formula & symmetry & case & functional & remark & result & experiment \\
\hline
F4N2SrTh2 & I4/mmm, no. 139 & temperature: 300 & Boltzmann equation in PBEsol & - & isotropic average of κ_ph at T = 300 K from the Peierls-Boltzmann equation at the PBEsol level 6.07 W/(m K) & - \\
BeSe & Fm-3m & - & r²SCAN & - & ρ_calc 4.91 g/cm3; energy relative to the most stable decomposition products 610 meV atom⁻¹; E_coh 3.49 eV atom⁻¹ & BeSe (F-43m): cohesive energy = 725 kJ/mol, or 3.76 eV per atom (heats of formation); BeSe (sphalerite, F-43m): density = 4.315 g/cm³ \\
Bi2O6U & P-3m1, no. 164 & - & r2SCAN+D4 & - & formation energy per atom -2.26 eV atom⁻¹ & - \\
La7Lu & Fm-3m, no. 225 & - & r²SCAN & - & magnetic moment per atom 0.00 μ_B/atom & - \\
Br2IRb & Pnma, no. 62 & - & r2SCAN+rVV10 with independent particles and HSE06's gap, at 589 nm & - & birefringence at 589 nm (if below the direct band gap) 0.928; refractive index at 589 nm (for photon energies below the direct gap) 2.29 & - \\
CuSeTl & P4/nmm, no. 129 & - & HSE & - & cell volume per atom 24.2 A^3/atom & - \\
LuSBr & Pmmn & - & derived from perturbation theory for the dielectric response (r2SCAN) & - & Δn (in-plane) 0.033 & - \\
ZrOF2·6H2O & P2/m, no. 10 & - & r2SCAN+rVV10 & without LO-TO splitting & highest-frequency Γ mode without LO–TO splitting 3489 cm^-1 & - \\